Computed values

ZrMoO4 (I41/amd), (110) surface, 5.3 Å film
functional: TM
net magnetic moment: 0.33 μB/atom